Computed values

[ωB97M-V//ωB97X-D3(BJ)] PBr⁺ formation from gas-phase PFBr (e⁻ + PFBr → PBr⁺ + F + 2e⁻) (remark: not checked against measurements): thermochemical threshold energy at 0 K = 13.73 eV
[a collision-limit estimate on ωB97M(2)//PBE0-D3(BJ)] gas-phase reaction Pt(CO)3(PH3) → Pt(CO)3 + PH3 (remark: not checked against measurements): log10 of an upper bound on the high-pressure rate constant in s⁻¹ (200 °C) = 9.9, log10 of an upper bound on the high-pressure rate constant in s⁻¹ (300 °C) = 11.2, log10 of an upper bound on the high-pressure rate constant in s⁻¹ (400 °C) = 12.2
[DD-PBE0 on HSE06 geometries] zincite (ZnO), Zn vacancy complexed with Zn-site Mg, charge -1, spin 1/2, about Cs symmetry, nucleus: Mg with 4 O at 1.88 to 1.98 Å, part of the defect, 3.36 Å from the atom with the most spin (remark: the isotropic part lacks core polarization): isotropic ²⁵Mg hyperfine coupling a = 0.09 MHz, axial ²⁵Mg hyperfine coupling b (A∥ = a + 2b) = -0.09 MHz
[harmonic transition-state theory on RPBE//rev-vdW-DF2] the reaction Al(CH3)3* → Al(CH3)2* + CH3* on Al/Sc-terminated Al3Sc(111) precovered with 8.6 Cl per nm², 1.16 nm² cell (remark: may be too fast, as any rise to the separated fragments isn't counted): log10 of the reaction probability per collision from the gas (300 °C, if the layer doesn't block it) = -26.2
[r2SCAN + T-matrix and Boltzmann transport] zinc-blende InAs, In-site Li, net charge -2 per defect, number density 1 x 10^20/cm^3, scattering by free charge carriers excluded (remark: this method missed its lab check on dopants that give free carriers; the defect's scattering is probably a little low; the change in the bonds probably reaches beyond the atoms calculated; the host's gap nearly or wholly closes in this functional): lattice thermal conductivity at 200 K = 17.2 W/(m K), lattice thermal conductivity at 400 K = 9.98 W/(m K), lattice thermal conductivity at 600 K = 6.95 W/(m K)
[r2SCAN on r2SCAN+rVV10 geometries] amorphous SiO2 with 4.1 OH per nm², C atom (bonded to 3 H and O; one of 4 alike) of intact adsorbed Hf(OMe)4, coverage 0.69 per nm² (remark: one small patch, and a learned potential made the glass; the surface is metastable, as it has a lower form): Bader charge of C (ground state) = 0.46 e, Bader charge of C (with the core hole, counting its charge) = -0.55 e, adsorbate's gain of Bader electrons with the core hole (which overstates the charge transfer) = 0.07, range of the initial-state C 1s shifts over the like atoms (highest less lowest) = 0.55 eV
[PBE0-D3(BJ)] gas-phase reaction WF6(SMe2) → WF6 + Me2S (remark: this method missed its lab check): bond dissociation enthalpy at 298 K = 17.4 kJ/mol, reaction entropy at 298 K and 1 bar = 156 J/(mol K)
[HSE06+D3(BJ)//r2SCAN+rVV10] Cu6/H-Si(111), with one H on every top Si atom, minimum-energy configuration found, non-reacted with the surface (remark: the same calculation in r2SCAN+rVV10 missed its lab check; an atom lies within the surface; includes the cost of raising sunken adatoms to the surface; a larger cell may hold a lower, longer shape; rests on an intact structure that is metastable against reacting with the surface): binding energy per atom against isolated adatoms (positive if bound) = 0.53 eV
[CCSD(T)//ωB97X-D3(BJ)] GeH2Br + Br⁻ channel of DEA to gaseous GeH2Br2 (remark: not checked against measurements): thermochemical threshold energy at 0 K = 0.16 eV
[GGA-PBEsol] otherwise H-covered 4H-SiC(11-20), band of the Si-H stretch of SiH bonded to three C (mixed with the Si-H stretch of SiH3 bonded to C; the lower in wavenumber of 2 such; 2 modes per cell) at the reacting site after the step SiH4(g) → SiH3* + H* (at two bonded surface atoms (bare Si and bare C)), 1.1 nm² cell (remark: the product may have lower forms): mean length of the stretching bonds = 1.506 Å
[r2SCAN+rVV10] NaCl-type Al0.75Sc0.25N with calcium substituting for 6.25% of the cations and charge-balancing vacancies at 2.08% of the nitrogen positions, fully relaxed Al33Sc12Ca3N47 supercell, one special quasi-random structure (remark: not checked against measurements): lattice constant a = 4.230 Å
[LC-ωPBE-D3(BJ)/SMD//B3LYP-D4 with no outer waters] equilibrium [CoCl3(H2O)3](aq) + Cl⁻(aq) ⇌ [CoCl4(H2O)2]⁻(aq) + H2O (remark: the same calculation in ωB97M-V/SMD missed its lab check; the method's mean absolute error on like measurements is 8.8 log units; a closed shell was kept, though an open one is lower; a structure keeps a stray imaginary mode): log10 of the binding constant at 25 °C = 4.5